DFT results

Crystal; Space group; Case; Theory; Remark; Result
Ta(CH3O)4* → Ta(CH3O)3* + CH3O* on the N-terminated ε-TaN(10-11) surface; -; -; rev-vdW-DF2; this method puts whole depositions too far uphill; reaction energy at infinite separation of the adsorbed species -0.25 eV
rhombohedral bismuth(III) telluride; -; Ta interstitial; hybrid DFT (HSE06); -; "nearest-neighbor Ta-Te distance (charge state +5) 2.69 Å; nearest-neighbor Ta-Te distance (charge state +4) 2.80 Å; nearest-neighbor Ta-Te distance (charge state +3) 2.83 Å; nearest-neighbor Ta-Te distance (charge state +2) 2.83 Å; nearest-neighbor Ta-Te distance (charge state +1) 2.78 Å"
molybdenum; Im-3m; Cr on Mo's site at the 1/2⟨111⟩ 71° mixed dislocation, Burgers vector 1/2⟨111⟩, line along ⟨111⟩, glide plane (110), one defect per 8.1 Å of line; DFT-PBEsol; the same calculation in r2SCAN missed its lab check in other metals; segregation energy to the dislocation, sign chosen so that positive means attraction 0.73 eV
wurtzite beryllia; -; N interstitial, in the lowest form on its migration path; hybrid DFT (HSE06); not checked against measurements; "relaxation volume in charge state -3 with the Fermi level at the valence band maximum 24.0 Å3; relaxation volume in charge state -3 with the Fermi level at the conduction band minimum 0.0 Å3"
Co interstitial in a-Sc2O3; -; Fermi level at mid-gap; DD-PBE0 on r2SCAN geometries; "not checked against measurements; a learned potential made the glass"; stable charge state q 2 e
gaseous La2(C4H14NSi2)6 in the saturated vapor over solid La2(C4H14NSi2)6 (C4H14NSi2 has SMILES C[SiH](C)[N-][SiH](C)C); -; molecular crystal, space group P-1, 2 formula units per primitive cell; rev-vdW-DF2; "this method missed its lab check on differences between like compounds; melting and decomposition are ignored; this method overstates metal-organics' vapor pressures, on average over tenfold; this functional's sublimation energies depend on the pseudopotentials"; mole fraction x at the 1 Torr vapor-pressure temperature 7.5e-06
4H-silicon carbide; -; Mg incorporated on the Si sublattice next to B incorporated on the C sublattice, 4H polytype, charge -2, spin 1/2, on the quasi-cubic site of C and the quasi-cubic site of Si, about C3v symmetry, nucleus: C with 4 Si at 1.89 to 1.91 Å, 5.23 Å from the atom with the most spin; PBEsol on HSE06 geometries; -; "isotropic ¹³C hyperfine coupling constant 11.5 MHz; dipolar part of the ¹³C hyperfine interaction, (A∥ − A_iso)/2 0.16 MHz; N↑ − N↓ in the atom's Voronoi cell 0.002 electrons"
zincblende boron nitride; -; Mn hopping between interstitial positions, path: the lowest for long-range travel, charge +2; DFT (r2SCAN); "a change of spin could lower the barrier; a rival form or path lies close; not checked against measurements"; "lowest principal component of the activation elastic dipole tensor, transition state minus the orientation average of the ground state (positive if the crystal expands) -16.4 eV; middle principal value of the elastic dipole difference between the transition state and the orientational average of the ground state, positive for expansion 9.0 eV; largest principal value of the saddle-point elastic dipole tensor relative to the orientationally averaged ground-state dipole tensor (positive for lattice expansion) 19.7 eV"
glassy SiO_x at x = 1.75 (Si40O70 structural model); -; reaction Si-Si + HBr → Si-Br + H-Si of one molecule with one Si-Si bond, at one 2.32 Å bond picked for a low transition state, with the attacked Si bonded to 3 O and 1 Si, and the leaving Si to 3 O and 1 Si at angles of 104°, 114° and 115° to the bond; r2SCAN+rVV10; "this method missed its lab check on reaction energies; the glass is a bond-switching model; other bonds change too"; "free energy change of the reaction at 25 °C with every gaseous species at 1 bar 0.66 eV; free energy change of the reaction at 400 °C with every gaseous species at 1 bar 1.25 eV; free energy change of the reaction at 900 °C with every gaseous species at 1 bar 2.01 eV"
GaAs; F-43m; Ga on As's site at the As core of the Lomer edge dislocation, Burgers vector 1/2⟨110⟩, line along ⟨110⟩, glide plane (001), core structure: 5/7 ring, one defect per 16.0 Å of line; HSE06 on r2SCAN geometries; "not checked against measurements; the crystal between the cell's cores is strongly sheared"; "stable q (core site, E_F 47% of the way from VBM to CBM) -2 e; most stable charge state in the bulk with the Fermi level 47% of the way up the gap -1 e; Fermi level above the bulk VBM at which the defect in the bulk changes between charge states +1 and 0 0.13 eV; Fermi level above the bulk VBM at which the defect in the bulk changes between charge states 0 and -1 0.33 eV; Fermi level above the bulk VBM at which the defect in the bulk changes between charge states -1 and -2 0.73 eV"
AlH(CH3)2* dissociation to Al(CH3)2* and H* on the Al/Sc-terminated Al3Sc(111) surface at a preadsorbed Cl coverage of 8.6 nm⁻²; -; 1.16 nm² cell; optB88-vdW//rev-vdW-DF2; "the same calculation in rev-vdW-DF2 missed its lab check on clean surfaces' barriers; the saddle has no imaginary mode on a rigid slab; the layer rearranges into a higher form than its reference, and a lower one may exist; any barrier to entering the layer is left out"; transition-state energy relative to the gas-phase reactant -1.31 eV
amorphous In-Ga-Zn-O (In:Ga:Zn = 1:4:1); -; "In atom (with a share of the trapped electrons; neighbours O at 2.16, 2.20 and 2.28 Å; nearest metal Ga at 2.83 Å; 2.54 Å from the defect) at interstitial H (charge -1; as a hydroxyl; nearest metals Ga at 2.4 Å, Ga at 2.5 Å, In at 2.5 Å, Ga at 3.3 Å and Ga at 3.5 Å)"; DFT (r2SCAN); "such values missed their lab check, which had only other elements; a learned potential made the glass; the structure isn't a minimum in HSE06; metals trap two of the electrons, and in HSE06 such forms are almost never as stable as charge +1; includes a lasting rearrangement of the glass"; "¹¹⁵In C_Q -252 MHz; asymmetry η_Q of the quadrupole coupling tensor 0.47"